When the coincidence interface of IrAl(110) with Ta-terminated WC-type TaN(0001) (matched at 9:16 surface cells, rotated by 5.9°, TaN strained by -0.4% and -4.2%) is calculated with r2SCAN+rVV10 (remark: not checked against measurements; an idealized interface; the partner is strained, as a thick film wouldn't be), the work of separation for cohesive failure in the IrAl, leaving its interfacial layer bonded to the other side is 4.5 J/m^2.